According to r2SCAN+rVV10, Tl2Nb4O11 (space group C2/c) has a magnetic moment of 0.00 Bohr magnetons per atom. According to r2SCAN, CsZr$_4$O$_3$N$_3$ (space group P2$_1$/m, No. 11) has a magnetic moment of 0.00 Bohr magnetons per atom. At the PBEsol level, CsLaRu$_4$As$_4$ (space group P4/mmm, No. 123) shows a V/N of 21.1 Å³ per atom. At the derived from HSE06, and from the study of self-trapping (r2SCAN+rVV10, with the carrier's self-interaction removed), with any spin-orbit correction level, Te$_{24}$O$_{49}$ (space group P1, No. 1) shows a computed E$_g$ (incl. any SOC shift) − STH level depth of 1.51 eV. At the r2SCAN level, the (01-12) surface of Ti3C2N (space group P-3m1) shows a surface formation energy of 1.63 J/m². At the PBEsol level, Mo4RuOsSi2 (space group P4mm) shows a crystal density of 10.66 g/cm^3, an energy above the convex hull of competing phases of 249 meV per atom and a total density of states (TDOS) at E$_F$ of 0.64 per eV per atom. According to r2SCAN, Co$_2$TaGe (space group I4/mmm, No. 139) has a max. atomic moment of 1.15 Bohr magnetons, a net magnetization of 0.00 T, a magnitude of the spin polarisation P at the Fermi energy of 0.00 % and an energetic preference for ferromagnetism over the lowest-lying alternative ordering of -8 meV per magnetic atom. According to r2SCAN, the Hf$_2$TiO$_6$(100) surface (space group Pbca, No. 61) has an E$_{vac}$ − E$_{VBM}$ of 7.36 eV. At the r2SCAN level, Bi$_5$Ir$_3$Mo$_{12}$O$_{48}$ (space group R3, No. 146) shows a crystal density of 4.26 g/cm^3, an energy above the convex hull of competing phases of 37 meV per atom and an atomization energy per atom of 5.28 eV atom⁻¹. At the r2SCAN level, Zr$_{25}$Te$_{48}$ (space group P3, No. 143) shows a V/N of 31.9 Å³ per atom. At the r2SCAN level, PmB$_4$ (space group P4/mbm, No. 127) shows a formation enthalpy of -0.65 eV atom⁻¹. At the r2SCAN level, Li$_2$In$_3$Zr$_{10}$N$_{15}$ (space group C2, No. 5) shows an incompressibility of 210 GPa. According to r2SCAN, the W$_4$Mo(118) surface (space group I4/mmm, No. 139) has a WF of 4.14 eV. According to r2SCAN, Cs$_2$AgPaTe$_4$ (space group Fddd, No. 70) has a V/N of 47.1 Å³ per atom. At the r2SCAN level, ScZrPt$_6$ (space group P6$_3$/mmc, No. 194) shows a V/N of 16.1 Å³ per atom. At the HSE06 level, Be$_3$Si$_3$B$_2$N$_8$ (space group Pc, No. 7) shows a computed minimum direct band gap of 6.62 eV, a crystal density of 3.34 g/cm^3 and an energy above the convex hull of competing phases of 102 meV per atom.